First-principles data

crystal; space group; system; theory; remark; result
Si_2O≡Si dangling bond near the Si(001)/HfSiO₄ interface; -; 0.7 Å into the Si from interface 1, the upper (001) face of Si against HfSiO4, total charge 0, reaction: Si-H + HF → Si-F + H2; HSE06 + transition-state theory with a kT/h prefactor; "one path at one site in one model; not checked against measurements"; "log10 of the ZPE-corrected forward rate constant in s⁻¹ at 125 °C 6.5; log10 of the ZPE-corrected forward rate constant in s⁻¹ at 400 °C 9.4; log10 of the reverse-reaction rate per second with zero-point vibrational energy correction, 125 °C -7.3; log10 of the reverse-reaction rate per second with zero-point vibrational energy correction, 400 °C 1.2"
reaction SiHCl₃* → SiCl₃* + H* on Si-terminated NbSi₂(101̄2) precovered with 3.9 CH₃O per nm²; -; 1.53 nm² surface supercell; harmonic transition-state theory on RPBE//rev-vdW-DF2; "the saddle is mainly another motion than the bond's breaking; may be too fast, as any rise to the separated fragments isn't counted"; log10 of the probability of reaction per impinging gas molecule at 300 °C, provided the layer does not block it -11.4
rutile TiO₂; -; Re at the Ti position (Re_Ti), charge 0, spin 3/2, about D2h symmetry, nucleus: Ti with 6 O at 1.92 to 2.00 Å, 2.99 Å from the atom with the most spin, mean of 2 alike; r2SCAN on HSE06 geometries; -; spin density integrated over the atom's Voronoi cell 0.033 electrons
amorphous indium zinc oxide with an atomic In:Zn ratio of 1:2; -; "O atom (bonded to 3 In and 1 Zn; to 3 In without the defect; 2.84 Å from the defect) at an O vacancy with one H 4.2 Å away (charge -1; as H on metal; the missing O was bonded to 2 In and 2 Zn; the metals nearest to the vacant site are In at 1.6 Å, Zn at 2.0 Å, Zn at 2.5 Å, In at 3.1 Å and Zn at 3.3 Å)"; r²SCAN; "not checked against measurements; a learned potential made the glass; it may ionize in a larger cell; metals trap two of the electrons, and in HSE06 such forms are almost never as stable as charge +1; without the cell's charged background, about 0.2 eV higher per unit of positive charge; with the core hole its sign may differ"; "initial-state oxygen 1s core-electron binding energy minus its mean value in the film without defects -0.25 eV; initial-state oxygen 1s core-electron binding energy minus that of the same atom without the defect -0.10 eV"
CH3CHOH adsorbed on Rh(111) precovered with 1.9 acac per nm²; -; 1.57 nm² cell, acac: acetylacetonate; rev-vdW-DF2; -; "sum of net atomic Bader charges over the adsorbate -0.05 e; Δφ on adsorption -0.08 eV; highest harmonic vibrational frequency of the adsorbate 3005 1/cm"
cubic SrTiO3 (Pm-3m) with Ta on 6.25% of the Ti sites (1.0×10²¹ cm⁻³); -; periodic array of neutral dopants, at the undoped r2SCAN lattice, no spin-orbit coupling; TASK on r2SCAN geometries; "not checked against measurements; forms that distort the whole host were lower"; "doping shift ΔE_v of the lowest-energy component of the split VB edge -0.182 eV; SW of the lowest VBM sublevel 15 %; doping-induced shift of the second-lowest sublevel of the split valence band edge -0.063 eV; spectral weight w of the second-lowest-lying state split from the VB edge 84 %"
zinc-blende ZnS; F4̄3m; Na–vacancy complex (Na_Zn–v_Zn), ground-state structure at each charge state q; HSE06; "the pair may not be bound; not checked against measurements"; (−/3−) charge transition level above the VBM 1.88 eV
gas-phase ligand exchange Ru(dmpd)2 + AlCl3 → Ru(dmpd)Cl + Al(dmpd)Cl2; -; dmpd: 2,4-dimethylpentadienyl; PBE0-D3(BJ)//ωB97X-D3(BJ); not checked against measurements; 298 K enthalpy of the transition structure for elementary step 1 of 2 on the singlet PES relative to infinitely separated reactants -29.3 kJ/mol